When ordered Ba2BO3Br0.5Cl0.5 [#156] is calculated with PBEsol, the volume is 19.9 Å³ per atom.
When ordered Ba1.5Ca0.5Mg [#123] is calculated with r2SCAN, the volume is 46.3 Å³ per atom.
We ran HSE06 on ordered CsLiCdTe0.5Se1.5 [#5] and found that its volume is 30.5 Å³ per atom.
When ordered Mg0.75Cd0.25O [#12] is calculated with LDA, the volume is 10.1 Å³ per atom.